Simulation summary

DFT-r2SCAN run on orthorhombic Y4GaAlO in No. 63 finished: states at the Fermi level per eV per atom of its element (Y 4d) = 0.33, states at the Fermi level per eV per atom of its element (Ga 4s) = 0.013, states at the Fermi level per eV per atom of its element (Ga 4p) = 0.24, states at the Fermi level per eV per atom of its element (Al 3p) = 0.30, states at the Fermi level per eV per atom of its element (O 2p) = 0.020
DFT-r2SCAN run on tetragonal Ni5InAs in No. 123 finished: states at the Fermi level per eV per atom of its element (Ni 3d) = 0.18, states at the Fermi level per eV per atom of its element (In 5s) = 0.033, states at the Fermi level per eV per atom of its element (In 5p) = 0.10, states at the Fermi level per eV per atom of its element (As 4s) = 0.014, states at the Fermi level per eV per atom of its element (As 4p) = 0.11
r2SCAN+rVV10 run on CuSc6Br10 in P-1 finished: states at the Fermi level per eV per atom of its element (Cu 3d) = 0.39, states at the Fermi level per eV per atom of its element (Sc 3d) = 1.01, states at the Fermi level per eV per atom of its element (Br 4p) = 0.026
DFT-r2SCAN run on triclinic AuGaSn in No. 2 finished: states at the Fermi level per eV per atom of its element (Au 5d) = 0.084, states at the Fermi level per eV per atom of its element (Ga 4s) = 0.071, states at the Fermi level per eV per atom of its element (Ga 4p) = 0.27, states at the Fermi level per eV per atom of its element (Sn 5s) = 0.085, states at the Fermi level per eV per atom of its element (Sn 5p) = 0.33
DFT-r2SCAN run on orthorhombic Nb13Au3 in No. 47 finished: states at the Fermi level per eV per atom of its element (Nb 4d) = 1.10, states at the Fermi level per eV per atom of its element (Au 5d) = 0.25
DFT-r2SCAN run on tetragonal Rh4PdIn5 in No. 123 finished: states at the Fermi level per eV per atom of its element (Rh 4d) = 0.52, states at the Fermi level per eV per atom of its element (Pd 4d) = 0.22, states at the Fermi level per eV per atom of its element (In 5s) = 0.030, states at the Fermi level per eV per atom of its element (In 5p) = 0.21
DFT-r2SCAN run on rhombohedral Sc2SiSe in No. 166 finished: states at the Fermi level per eV per atom of its element (Sc 3d) = 0.21, states at the Fermi level per eV per atom of its element (Si 3p) = 0.18, states at the Fermi level per eV per atom of its element (Se 4p) = 0.047
DFT-r2SCAN run on tetragonal Y2HfInN in No. 123 finished: states at the Fermi level per eV per atom of its element (Y 4d) = 0.64, states at the Fermi level per eV per atom of its element (Hf 5d) = 1.08, states at the Fermi level per eV per atom of its element (In 5s) = 0.009, states at the Fermi level per eV per atom of its element (In 5p) = 0.063, states at the Fermi level per eV per atom of its element (N 2p) = 0.062
DFT-r2SCAN run on La2IrAu3Al4 in P-4m2 finished: states at the Fermi level per eV per atom of its element (La 5d) = 0.86, states at the Fermi level per eV per atom of its element (La 4f) = 0.074, states at the Fermi level per eV per atom of its element (Ir 5d) = 0.66, states at the Fermi level per eV per atom of its element (Au 5d) = 0.10, states at the Fermi level per eV per atom of its element (Al 3p) = 0.43
DFT-r2SCAN run on trigonal TiWP2 in No. 164 finished: states at the Fermi level per eV per atom of its element (Ti 3d) = 0.83, states at the Fermi level per eV per atom of its element (W 5d) = 0.54, states at the Fermi level per eV per atom of its element (P 3p) = 0.095
DFT-r2SCAN run on La4Pt3Ag in Pmm2 finished: states at the Fermi level per eV per atom of its element (La 5d) = 1.02, states at the Fermi level per eV per atom of its element (La 4f) = 0.10, states at the Fermi level per eV per atom of its element (Pt 5d) = 0.12, states at the Fermi level per eV per atom of its element (Ag 4d) = 0.042
DFT-r2SCAN run on orthorhombic Th2Hg3Sn3 in No. 47 finished: states at the Fermi level per eV per atom of its element (Th 6d) = 0.68, states at the Fermi level per eV per atom of its element (Th 5f) = 0.45, states at the Fermi level per eV per atom of its element (Hg 5d) = 0.022, states at the Fermi level per eV per atom of its element (Sn 5s) = 0.041, states at the Fermi level per eV per atom of its element (Sn 5p) = 0.39
r2SCAN+rVV10 run on Y5BTe4 in I4 finished: states at the Fermi level per eV per atom of its element (Y 4d) = 0.68, states at the Fermi level per eV per atom of its element (B 2p) = 0.11, states at the Fermi level per eV per atom of its element (Te 5s) = 0.005, states at the Fermi level per eV per atom of its element (Te 5p) = 0.058
DFT-r2SCAN run on orthorhombic ScCoSn in No. 62 finished: states at the Fermi level per eV per atom of its element (Sc 3d) = 0.33, states at the Fermi level per eV per atom of its element (Co 3d) = 0.40, states at the Fermi level per eV per atom of its element (Sn 5s) = 0.007, states at the Fermi level per eV per atom of its element (Sn 5p) = 0.15
DFT-r2SCAN run on orthorhombic La11In9Al4 in No. 65 finished: states at the Fermi level per eV per atom of its element (La 5d) = 0.72, states at the Fermi level per eV per atom of its element (La 4f) = 0.079, states at the Fermi level per eV per atom of its element (In 5s) = 0.038, states at the Fermi level per eV per atom of its element (In 5p) = 0.26, states at the Fermi level per eV per atom of its element (Al 3p) = 0.34
DFT-r2SCAN run on Ca3Ni2Ga4 in C2/m finished: states at the Fermi level per eV per atom of its element (Ca 3d) = 0.40, states at the Fermi level per eV per atom of its element (Ni 3d) = 0.64, states at the Fermi level per eV per atom of its element (Ga 4s) = 0.039, states at the Fermi level per eV per atom of its element (Ga 4p) = 0.49
DFT-r2SCAN run on Y2MgHfN in P4/mmm finished: states at the Fermi level per eV per atom of its element (Y 4d) = 0.97, states at the Fermi level per eV per atom of its element (Hf 5d) = 1.35, states at the Fermi level per eV per atom of its element (N 2p) = 0.063
DFT-r2SCAN run on tetragonal CuAl in No. 129 finished: states at the Fermi level per eV per atom of its element (Cu 3d) = 0.074, states at the Fermi level per eV per atom of its element (Al 3p) = 0.20
r2SCAN+rVV10 run on monoclinic CoBi3 in No. 14 finished: states at the Fermi level per eV per atom of its element (Co 3d) = 0.74, states at the Fermi level per eV per atom of its element (Bi 6s) = 0.023, states at the Fermi level per eV per atom of its element (Bi 6p) = 0.31
DFT-r2SCAN run on trigonal BaCaPt2Zn2 in No. 164 finished: states at the Fermi level per eV per atom of its element (Ba 5d) = 0.39, states at the Fermi level per eV per atom of its element (Ca 3d) = 0.25, states at the Fermi level per eV per atom of its element (Pt 5d) = 0.14, states at the Fermi level per eV per atom of its element (Zn 3d) = 0.006
DFT-r2SCAN run on hexagonal V4C3S in No. 194 finished: states at the Fermi level per eV per atom of its element (V 3d) = 0.65, states at the Fermi level per eV per atom of its element (C 2p) = 0.053, states at the Fermi level per eV per atom of its element (S 3p) = 0.13
DFT-r2SCAN run on monoclinic Sc3Ni2Zn4 in No. 12 finished: states at the Fermi level per eV per atom of its element (Sc 3d) = 0.78, states at the Fermi level per eV per atom of its element (Ni 3d) = 0.36, states at the Fermi level per eV per atom of its element (Zn 3d) = 0.009
DFT-r2SCAN run on monoclinic Mg2MnPd8 in No. 12 finished: states at the Fermi level per eV per atom of its element (Mn 3d) = 0.11, states at the Fermi level per eV per atom of its element (Pd 4d) = 0.48
DFT-r2SCAN run on CoNi in C2 finished: states at the Fermi level per eV per atom of its element (Co 3d) = 0.84, states at the Fermi level per eV per atom of its element (Ni 3d) = 0.80
r2SCAN+U run on CaCu3Mn2Ru2O12 in C2/m finished: states at the Fermi level per eV per atom of its element (Ca 3d) = 0.008, states at the Fermi level per eV per atom of its element (Cu 3d) = 0.018, states at the Fermi level per eV per atom of its element (Mn 3d) = 0.42, states at the Fermi level per eV per atom of its element (Ru 4d) = 0.38, states at the Fermi level per eV per atom of its element (O 2p) = 0.087
DFT-r2SCAN run on orthorhombic La2CoCu in No. 38 finished: states at the Fermi level per eV per atom of its element (La 5d) = 0.82, states at the Fermi level per eV per atom of its element (La 4f) = 0.081, states at the Fermi level per eV per atom of its element (Co 3d) = 0.39, states at the Fermi level per eV per atom of its element (Cu 3d) = 0.050
DFT-r2SCAN run on monoclinic Ag2Au5Zn5 in No. 12 finished: states at the Fermi level per eV per atom of its element (Ag 4d) = 0.044, states at the Fermi level per eV per atom of its element (Au 5d) = 0.062, states at the Fermi level per eV per atom of its element (Zn 3d) = 0.005
DFT-r2SCAN run on rhombohedral La3Ni7Rh2 in No. 166 finished: states at the Fermi level per eV per atom of its element (La 5d) = 0.36, states at the Fermi level per eV per atom of its element (La 4f) = 0.044, states at the Fermi level per eV per atom of its element (Ni 3d) = 0.53, states at the Fermi level per eV per atom of its element (Rh 4d) = 1.03
DFT-r2SCAN run on monoclinic La2MnFe2 in No. 12 finished: states at the Fermi level per eV per atom of its element (La 5d) = 0.72, states at the Fermi level per eV per atom of its element (La 4f) = 0.087, states at the Fermi level per eV per atom of its element (Mn 3d) = 0.31, states at the Fermi level per eV per atom of its element (Fe 3d) = 0.75
DFT-r2SCAN run on hexagonal In5Ga5Sn in No. 187 finished: states at the Fermi level per eV per atom of its element (In 5s) = 0.13, states at the Fermi level per eV per atom of its element (In 5p) = 0.30, states at the Fermi level per eV per atom of its element (Ga 4s) = 0.11, states at the Fermi level per eV per atom of its element (Ga 4p) = 0.29, states at the Fermi level per eV per atom of its element (Sn 5s) = 0.10, states at the Fermi level per eV per atom of its element (Sn 5p) = 0.42
DFT-r2SCAN run on monoclinic CaY3Co in No. 12 finished: states at the Fermi level per eV per atom of its element (Ca 3d) = 0.48, states at the Fermi level per eV per atom of its element (Y 4d) = 0.67, states at the Fermi level per eV per atom of its element (Co 3d) = 0.22
DFT-r2SCAN run on hexagonal Sr2Mo3As3 in No. 187 finished: states at the Fermi level per eV per atom of its element (Sr 4d) = 0.083, states at the Fermi level per eV per atom of its element (Mo 4d) = 0.23, states at the Fermi level per eV per atom of its element (As 4s) = 0.001, states at the Fermi level per eV per atom of its element (As 4p) = 0.031